| compound | space group | theory | remark | formation energy [eV per atom] |
|---|---|---|---|---|
| W₃HfSi₅ | Cm, No. 8 | r²SCAN | - | -0.2 |
| CoCuTe3 | C2/m | rev-vdW-DF2 | - | 0.0 |
| RbZn2BO3H2 | R32 | AM05 | - | -1.3 |
| Na₆Se₂O₈FCl | Fm-3m, No. 225 | PBE+D4 | - | -1.6 |
| TiWO5 | Amm2 | RPBE | doubtful: it includes the strain energy of another functional's geometry | -2.3 |
| HfWCN | R3m | GGA-PBEsol | - | -0.8 |
| Tl₂Ga₂SSe₃ | P3m1, No. 156 | rev-vdW-DF2 | doubtful: it includes the strain energy of another functional's geometry | -0.3 |
| Bi₃AlO₆ | R3, No. 146 | r²SCAN | doubtful: it includes the strain energy of another functional's geometry | -1.6 |